Calculated properties

formula; space group; case; method; remark; result
C-type yttrium sesquioxide; -; Bi replacing Y, charge -2, on the Y site with 6 O at 2.25 to 2.33 Å, atom: O with 3 Y at 2.15 to 2.26 Å and 1 Bi at 2.46 Å, 2.5 Å from the defect; HSE06 ΔSCF on r2SCAN geometries; such values missed their lab check; core-level O 1s binding-energy shift (relative to the perfect crystal) -1.04 eV
amorphous In2O3; -; "O atom (bonded to 4 In; 2.65 Å from the defect) at interstitial H (charge +1; as a hydroxyl; nearest metals In at 2.4 Å, In at 2.6 Å, In at 2.7 Å, In at 2.9 Å and In at 3.0 Å)"; LAK on r2SCAN geometries; "such values missed their lab check; a learned potential made the glass"; quadrupole coupling C_Q of ¹⁷O -1.98 MHz
4H-SiC; P63mc; B on Si's site next to S on C's site, 4H polytype, charge 0, spin 1/2, on the hexagonal site of C and the hexagonal site of Si, about Cs symmetry, nucleus: B with 3 C at 1.69 Å and 1 S at 2.09 Å, part of the defect, 3.61 Å from the atom with the most spin; DD-PBE0 on HSE06 geometries; "the cell is far too small for this state; sensitive to the k-mesh"; "isotropic ¹¹B hyperfine coupling a 0.21 MHz; axial ¹¹B hyperfine coupling b (A∥ = a + 2b) 0.14 MHz; quadrupole coupling eQVzz/h of ¹¹B 2.85 MHz; net spin on the atom (in its Voronoi cell) 0.001 electrons"
non-crystalline In-Zn oxide of metal composition In:Zn = 5:1; -; "O atom (bonded to 3 In; to 4 In without the defect; 2.94 Å from the defect) at an O vacancy (charge +2; the missing O was bonded to 2 In and 1 Zn; nearest metals Zn at 2.3 Å, In at 2.5 Å, In at 2.9 Å, Zn at 3.2 Å and In at 3.2 Å)"; DFT (r2SCAN); "not checked against measurements; a learned potential made the glass; without the cell's charged background, about 0.2 eV higher per unit of positive charge; with the core hole its sign may differ"; "initial-state O 1s binding-energy shift (relative to its element's mean in the defect-free film) 0.19 eV; initial-state O 1s binding-energy shift (relative to the same atom without the defect) 0.03 eV"
low-density a-InGaZnO₄ model with ρ = 5.24 g·cm⁻³; -; "Zn atom (bonded to 4 O; 3.84 Å from the defect) at an O vacancy (charge +2; the missing O was bonded to 1 In, 1 Ga and 1 Zn; nearest metals Ga at 2.4 Å, In at 2.5 Å, Zn at 2.6 Å, Ga at 2.8 Å and Zn at 3.3 Å)"; LAK on r2SCAN geometries; "such values missed their lab check; a learned potential made the glass"; quadrupole coupling C_Q of ⁶⁷Zn -25.5 MHz
the reaction cyclo[C(CH2CH3)(SiI3)CHCHCHCH]* → (EtCp)* + SiI3* on Co/Si-terminated CoSi2(110); -; -; RPBE//rev-vdW-DF2; the reactant is unbound in this method, so this means little; activation barrier from the adsorbed reactant 1.38 eV
gaseous VH(vinyl)3; -; name: hydridotrivinylvanadium; G0W0@ωB97X-D3(BJ)//ωB97X-D3(BJ); not checked against measurements; "binding energy of occupied level 1 (counted from the highest, with levels of like energy grouped) 7.5 eV; binding energy of occupied level 2 (counted from the highest, with levels of like energy grouped) 9.4 eV; binding energy of occupied level 3 (counted from the highest, with levels of like energy grouped) 9.5 eV; binding energy of occupied level 4 (counted from the highest, with levels of like energy grouped) 9.6 eV; binding energy of occupied level 5 (counted from the highest, with levels of like energy grouped) 9.8 eV; binding energy of occupied level 6 (counted from the highest, with levels of like energy grouped) 10.1 eV"
Si(001) with an overlayer of SiO₂ (model 3); -; "Si atom (bonded to 3 O at 1.61 to 1.62 Å and 1 Cl at 2.03 Å; bonded to the added Cl; 3.7 Å into the amorphous SiO2 from the interface) at an O dangling bond (backed by one Si) with Cl in place of the O (charge 0; 5.5 Å into the amorphous SiO2 from the interface) in a stack"; PBEsol ΔSCF on HSE06 geometries; "atoms' shifts narrowly missed their lab check; one small model of the interface; the frozen core made Si's shifts 12% too large in test molecules; includes this model's interface dipole"; "core-level Si 2p binding-energy shift (relative to the mean line inside the Si without the defect) 3.90 eV; initial-state part of the Si 2p shift (relative to the mean line inside the Si without the defect) 1.72 eV; final-state (screening) part of the Si 2p shift (relative to the mean line inside the Si without the defect) 2.18 eV"
Ag replacing W at the (112)[11̄0] STGB in C11b WSi₂; -; area per solute atom of 0.82 nm²; RPBE; not checked against measurements; Rice-Wang change in the work of separation per solute atom (negative if embrittling) (solute at its most stable site on either fracture surface) -1.94 eV
the reaction C2H5* → CH3* + CH2* on Al/Cu-terminated θ-CuAl2(101); -; -; r2SCAN+rVV10//rev-vdW-DF2; not checked against measurements; reaction energy (each species adsorbed separately) 0.29 eV
one H guest atom on free-standing monolayer 1H-MoS₂ in which one S of the top face is swapped for O; -; saddle-point configuration for penetration; HSE06-D3(BJ) on r2SCAN+rVV10 geometries; -; "net spin moment 1 μB; computed gap between the filled and empty levels at Γ (in a periodic sheet of 81 atoms) 0.65 eV"
molybdenum; Im3̄m; substitutional Ru-S pair (both on Mo sites), 3.27 Å pair in a 108-site cell, parent sites 3.15 Å apart, 4 host atoms common to both first shells; RPBE on rescaled r2SCAN geometries; the same calculation in r2SCAN missed its lab check on indium's pairs in Cu and Ag; binding energy (positive if they attract) 0.306 eV
non-crystalline In-Zn oxide of metal composition In:Zn = 1:2; -; "O atom (neighbours Zn at 1.95 Å (which has 4 O), Zn at 2.04 Å (4 O), In at 2.13 Å (5 O), In at 2.39 Å (3 O); 3.52 Å from the defect) at an O vacancy holding one H (charge -1; as H on metal; the missing O was bonded to 2 In and 2 Zn; nearest metals Zn at 1.9 Å, In at 2.1 Å, Zn at 2.4 Å, In at 2.5 Å and Zn at 2.9 Å)"; LAK ΔSCF on r2SCAN geometries; "not checked against measurements; a learned potential made the glass; it may ionize in a larger cell; metals trap two of the electrons, and in HSE06 such forms are almost never as stable as charge +1; includes a lasting rearrangement of the glass; without the cell's charged background, about 0.2 eV higher per unit of positive charge"; core-level O 1s binding-energy shift (relative to its element's mean in the defect-free film) -0.21 eV
non-crystalline In-Ga oxide of metal composition In:Ga = 1:5; -; "Ga atom (bonded to 4 O; 3.52 Å from the defect) at an O vacancy holding one H (charge -1; as H on metal; the missing O was bonded to 3 Ga; nearest metals Ga at 1.8 Å, Ga at 1.8 Å, Ga at 2.0 Å, Ga at 3.3 Å and Ga at 3.6 Å)"; DFT (r2SCAN); "such values missed their lab check; a learned potential made the glass; metals trap two of the electrons, and in HSE06 such forms are almost never as stable as charge +1"; "quadrupole coupling C_Q of ⁷¹Ga -14.5 MHz; field-gradient asymmetry η 0.79"
cyclo[CCCHCHCH]* on D0₂₃-ZrAl₃(110), Al termination; -; -; rev-vdW-DF2; -; "shortest bond from adsorbate C to surface Al 2.02 Å; shortest bond from adsorbate C to surface Zr 2.50 Å; longest C-C bond length within the adsorbate 1.47 Å; longest C-H bond length within the adsorbate 1.10 Å"
O on N's site with added H near the interface of pseudomorphic Al0.25Ga0.75N on GaN(0001); -; 3.4 Å into the Al0.25Ga0.75N from interface 1, the Ga face, (0001), of GaN against Al0.25Ga0.75N; hybrid DFT (HSE06); "one site in one model; shallow levels aren't counted; its depth differs with its charge"; "stable charge with the Fermi level at the VBM of GaN 2 e; stable charge with the Fermi level at the CBM of GaN 0.00 e"